Simulation summary

[HSE06 on r2SCAN+rVV10 geometries] La-substituted polar orthorhombic ZrO₂ with La on 6.25% of cation sites and 1.56% of the O sites vacant to compensate it, ε_xx = ε_yy = -3% referred to the polar phase's (001) plane, this phase's own lowest-energy orientation, one SQS realization, Zr₃₀La₂O₆₃ (remark: not checked against measurements): highest occupied level relative to that of the polar Pca2_1 film, aligned at the anions = -0.11 eV, CBO with respect to the polar Pca21 film, aligned at the anions = -0.19 eV
[HSE06 on r2SCAN+rVV10 geometries] polar orthorhombic (Pca21) ZrO₂ with Sn on 6.25% of the cation sites, ε_xx = ε_yy = +2% referred to the polar phase's (001) plane, this phase's own lowest-energy orientation, one SQS realization, Zr₃₀Sn₂O₆₄ (remark: not checked against measurements): highest occupied level relative to that of the polar Pca2_1 film, aligned at the anions = -0.02 eV, CBO with respect to the polar Pca21 film, aligned at the anions = 0.02 eV
[HSE06 on r2SCAN+rVV10 geometries] Sr-substituted polar orthorhombic ZrO₂ with Sr on 6.25% of cation sites and 3.12% of the O sites vacant to compensate it, ε_xx = ε_yy = -2% referred to the polar phase's (001) plane, this phase's own lowest-energy orientation, one SQS realization, Zr₃₀Sr₂O₆₂ (remark: not checked against measurements): highest occupied level relative to that of the polar Pca2_1 film, aligned at the anions = -0.04 eV, CBO with respect to the polar Pca21 film, aligned at the anions = -0.07 eV
[HSE06 on r2SCAN+rVV10 geometries] polar orthorhombic (Pca21) Hf0.5Zr0.5O2 with Sr on 6.25% of the cation sites and compensating vacancies on 3.12% of the O sites, clamped to the polar phase's (001) plane at +2% biaxial strain, in its own lowest orientation, one quasi-random Hf15Zr15Sr2O62 cell (remark: not checked against measurements): highest occupied level relative to that of the polar Pca2_1 film, aligned at the anions = -0.03 eV, CBO with respect to the polar Pca21 film, aligned at the anions = 0.08 eV
[HSE06 on r2SCAN+rVV10 geometries] tetragonal P42/nmc HfO₂ with N occupying 3.12% of anion sites and compensating V_O on 1.56% of O sites, constrained to polar-phase (111) (ε_biaxial = 0%), own most stable orientation, Hf₃₂O₆₁N₂ per cell (remark: not checked against measurements; the tetragonal cell is distorted, and is tetragonal only on average): highest occupied level relative to that of the polar Pca2_1 film, aligned at the anions = 0.10 eV, CBO with respect to the polar Pca21 film, aligned at the anions = 0.76 eV
[HSE06 on r2SCAN+rVV10 geometries] Y-substituted polar orthorhombic ZrO₂ with Y on 12.5% of cation sites and 3.12% of the O sites vacant to compensate it, ε_xx = ε_yy = 0% referred to the polar phase's (001) plane, this phase's own lowest-energy orientation, one SQS realization, Zr₂₈Y₄O₆₂ (remark: not checked against measurements; a more distorted form of the stress-free polar phase is lower): highest occupied level relative to that of the polar Pca2_1 film, aligned at the anions = 0.00 eV, CBO with respect to the polar Pca21 film, aligned at the anions = 0.00 eV
[HSE06 on r2SCAN+rVV10 geometries] tetragonal (P42/nmc) Hf0.5Zr0.5O2 with Y on 6.25% of the cation sites and Ta on 6.25% of the cation sites, clamped to the polar phase's (001) plane at 0% biaxial strain, in its own lowest orientation, one quasi-random Hf14Zr14Y2Ta2O64 cell (remark: not checked against measurements): highest occupied level relative to that of the polar Pca2_1 film, aligned at the anions = -0.15 eV, CBO with respect to the polar Pca21 film, aligned at the anions = 0.08 eV
[HSE06 on r2SCAN+rVV10 geometries] ZrO₂ in the tetragonal P42/nmc phase with 12.5% titanium substitution on the cation sublattice, ε_xx = ε_yy = +2% referred to the polar phase's (001) plane, this phase's own lowest-energy orientation, one SQS realization, Zr₂₈Ti₄O₆₄ (remark: not checked against measurements; the tetragonal cell is distorted, and is tetragonal only on average): highest occupied level relative to that of the polar Pca2_1 film, aligned at the anions = -0.04 eV, CBO with respect to the polar Pca21 film, aligned at the anions = 0.23 eV
[HSE06 on r2SCAN+rVV10 geometries] Lu-substituted polar orthorhombic ZrO₂ with Lu on 6.25% of cation sites and 1.56% of the O sites vacant to compensate it, ε_xx = ε_yy = 0% referred to the polar phase's (111) plane, this phase's own lowest-energy orientation, one SQS realization, Zr₃₀Lu₂O₆₃ (remark: not checked against measurements): highest occupied level relative to that of the polar Pca2_1 film, aligned at the anions = 0.00 eV, CBO with respect to the polar Pca21 film, aligned at the anions = 0.00 eV
[HSE06 on r2SCAN+rVV10 geometries] Sr-substituted polar orthorhombic HfO₂ with Sr on 6.25% of cation sites and 3.12% of the O sites vacant to compensate it, ε_xx = ε_yy = -2% referred to the polar phase's (001) plane, this phase's own lowest-energy orientation, one SQS realization, Hf₃₀Sr₂O₆₂ (remark: not checked against measurements): highest occupied level relative to that of the polar Pca2_1 film, aligned at the anions = -0.04 eV, CBO with respect to the polar Pca21 film, aligned at the anions = -0.07 eV
[HSE06 on r2SCAN+rVV10 geometries] antipolar orthorhombic (Pbca) ZrO2 with Gd on 12.5% of the cation sites and compensating vacancies on 3.12% of the O sites, clamped to the polar phase's (111) plane at 0% biaxial strain, in its own lowest orientation, one quasi-random Zr28Gd4O62 cell (remark: not checked against measurements; a more distorted form of the stress-free polar phase is lower; 4f levels left out): highest occupied level relative to that of the polar Pca2_1 film, aligned at the anions = -0.06 eV, CBO with respect to the polar Pca21 film, aligned at the anions = 0.15 eV
[HSE06 on r2SCAN+rVV10 geometries] P42/nmc tetragonal HfO₂, Mg on 6.25% of cation sites, compensating O vacancies on 3.12% of O sites, ε_xx = ε_yy = -2% referred to the polar phase's (111) plane, this phase's own lowest-energy orientation, one SQS realization, Hf₃₀Mg₂O₆₂ (remark: not checked against measurements; the tetragonal cell is distorted, and is tetragonal only on average): highest occupied level relative to that of the polar Pca2_1 film, aligned at the anions = -0.16 eV, CBO with respect to the polar Pca21 film, aligned at the anions = 0.44 eV
[HSE06 on r2SCAN+rVV10 geometries] P42/nmc tetragonal Hf₀.₅Zr₀.₅O₂, Zn on 3.12% of cation sites, compensating O vacancies on 1.56% of O sites, ε_xx = ε_yy = -2% referred to the polar phase's (111) plane, this phase's own lowest-energy orientation, one SQS realization, Zr₁₆Hf₁₅ZnO₆₃ (remark: not checked against measurements; the tetragonal cell is distorted, and is tetragonal only on average): highest occupied level relative to that of the polar Pca2_1 film, aligned at the anions = -0.11 eV, CBO with respect to the polar Pca21 film, aligned at the anions = 0.28 eV
[HSE06 on r2SCAN+rVV10 geometries] monoclinic (P21/c) ZrO2 with Ba on 6.25% of the cation sites and compensating vacancies on 3.12% of the O sites, clamped to the polar phase's (111) plane at 0% biaxial strain, in its own lowest orientation, one quasi-random Zr30Ba2O62 cell (remark: not checked against measurements; the monoclinic phase is strongly distorted): highest occupied level relative to that of the polar Pca2_1 film, aligned at the anions = -0.13 eV, CBO with respect to the polar Pca21 film, aligned at the anions = -0.01 eV
[HSE06 on r2SCAN+rVV10 geometries] polar orthorhombic (Pca21) ZrO2 with La on 6.25% of the cation sites and Ta on 6.25% of the cation sites, clamped to the polar phase's (001) plane at -2% biaxial strain, in its own lowest orientation, one quasi-random Zr28La2Ta2O64 cell (remark: not checked against measurements): highest occupied level relative to that of the polar Pca2_1 film, aligned at the anions = -0.05 eV, CBO with respect to the polar Pca21 film, aligned at the anions = -0.06 eV
[HSE06 on r2SCAN+rVV10 geometries] cation-codoped polar orthorhombic HfO₂ containing La (6.25% of cation sites) and Nb (6.25% of cation sites), ε_xx = ε_yy = +2% referred to the polar phase's (001) plane, this phase's own lowest-energy orientation, one SQS realization, Hf₂₈La₂Nb₂O₆₄ (remark: not checked against measurements): highest occupied level relative to that of the polar Pca2_1 film, aligned at the anions = 0.01 eV, CBO with respect to the polar Pca21 film, aligned at the anions = 0.00 eV
[HSE06 on r2SCAN+rVV10 geometries] P42/nmc tetragonal Hf₀.₅Zr₀.₅O₂, Er on 6.25% of cation sites, compensating O vacancies on 1.56% of O sites, ε_xx = ε_yy = -2% referred to the polar phase's (001) plane, this phase's own lowest-energy orientation, one SQS realization, Hf₁₅Zr₁₅Er₂O₆₃ (remark: not checked against measurements; 4f levels left out): highest occupied level relative to that of the polar Pca2_1 film, aligned at the anions = -0.03 eV, CBO with respect to the polar Pca21 film, aligned at the anions = 0.76 eV